DFT results

Q: What does DFT-r2SCAN give for phenacite-type Ge₃N₄?
A: The ΔE_f is -0.16 eV per atom.
When Ge3N4 (phase not stated) is measured, the formation enthalpy is -15.1 kcal/mol, or -0.0935 eV/atom (298 K).

Q: What does DFT-r2SCAN give for CaAu2Si [Cmcm]?
A: The ΔE_f is -0.59 eV per atom.